DFT results

compound & space group & case & functional & remark & result \\
\hline
BaSrNb2O6 & Fm-3m & - & PET-OMat-S (machine-learned potential) & without LO-TO splitting & highest Γ-point phonon frequency 727 cm⁻¹ \\
LuScB2O6 & R-3 & uniaxial strain ∥ [0001]: +1% & WC & - & computed lowest direct band-gap energy E_dir 4.392 eV \\
La4Ga2N & I4/mmm & - & HSE06 & without LO-TO splitting & highest Γ-point phonon frequency 320 cm⁻¹ \\
Ca2SF2 & P-3m1 & +1.5% [0001]/[1-100] shear strain & PET-OMat-S (machine-learned potential) & - & strain energy 0.565 meV/atom; stress in shear 0.676 GPa \\
In3GaSe3S & R3m & +1.5% [1-100]/[0001] shear strain & HSE06+D3(BJ) & - & computed lowest direct band-gap energy E_dir 1.246 eV; strain energy 0.230 meV/atom; stress in shear 0.178 GPa \\
ordered In0.75Al0.25P & R3m & - & OFR2 & - & volume 24.1 Å³ per atom \\
Sn5SSe2Te2 & R3m & - & MACE-MPA-0 (machine-learned potential) & - & volume 29.1 Å³ per atom \\
Na2VI3F & Immm & - & PBEsol & - & density of states within about 0.2 eV of the Fermi energy 0.356 states/eV per atom; spin polarization P close to the Fermi level 100 %; isotropic shear modulus μ (Hill approximation) 10.53 GPa; E_VRH 28.19 GPa; maximum atom-resolved spin moment 2.239 Bohr magnetons; isotropic Poisson ratio (VRH) 0.338 \\